{"formula": "the reaction SiHI2* → SiI2* + H* on Ru/Si-terminated CsCl-type RuSi(110)", "xc": "harmonic transition-state theory on rev-vdW-DF2", "remark": "this method missed its lab check on barriers", "log10 of the forward rate constant in s⁻¹ (200 °C)": 6.0, "log10 of the forward rate constant in s⁻¹ (300 °C)": 7.3, "log10 of the forward rate constant in s⁻¹ (400 °C)": 8.3, "log10 of the backward rate constant in s⁻¹ (300 °C, per site at unit coverages)": 10.1}
{"formula": "TiF4* → TiF3* + F* on the Al-terminated Al3Ti(110) surface", "xc": "harmonic transition-state theory on optB88-vdW//rev-vdW-DF2", "remark": "the same calculation in rev-vdW-DF2 missed its lab check on barriers", "log10 of the forward rate constant in s⁻¹ (200 °C)": 2.6, "log10 of the forward rate constant in s⁻¹ (300 °C)": 4.5, "log10 of the forward rate constant in s⁻¹ (400 °C)": 5.9, "log10 of the backward rate constant in s⁻¹ (300 °C, per site at unit coverages)": 11.2, "log10 of the reaction probability per collision from the gas (300 °C)": 0.0}
{"formula": "ligand dissociation (Al(N(CH3)2)3F* → Al(N(CH3)2)2F* + N(CH3)2*) on the Al/Rh termination of RhAl(110)", "xc": "harmonic transition-state theory on r²SCAN+rVV10//rev-vdW-DF2", "remark": "the same calculation in rev-vdW-DF2 missed its lab check on barriers; DFT didn't follow the whole path", "log10 of the forward rate constant in s⁻¹ (200 °C)": 7.1, "log10 of the forward rate constant in s⁻¹ (300 °C)": 8.0, "log10 of the forward rate constant in s⁻¹ (400 °C)": 8.7, "log10 of the backward rate constant in s⁻¹ (300 °C, per site at unit coverages)": 3.8}
{"formula": "CH3CHCHC* → CH2CHCHC* + H* on Ir(211)", "xc": "harmonic transition-state theory on optB88-vdW//rev-vdW-DF2", "remark": "the same calculation in rev-vdW-DF2 missed its lab check on barriers", "log10 of the forward rate constant in s⁻¹ (200 °C)": 7.0, "log10 of the forward rate constant in s⁻¹ (300 °C)": 7.9, "log10 of the forward rate constant in s⁻¹ (400 °C)": 8.6, "log10 of the backward rate constant in s⁻¹ (300 °C, per site at unit coverages)": 2.7}